formula  symmetry  functional  remark  highest Γ-point phonon frequency [1/cm]
rhombohedral ScAlO3 (scandium aluminate)  R3c  GGA-PBEsol  without LO-TO splitting  700
hexagonal Zr2N2S  P6_3/mmc  GGA-PBEsol  without LO-TO splitting  630
B2 ZnAu  Pm-3m  MACE-MPA-0 (machine-learned potential)  without LO-TO splitting  125
cubic CdAg  Fd-3m  PET-OMat-S (machine-learned potential)  without LO-TO splitting  125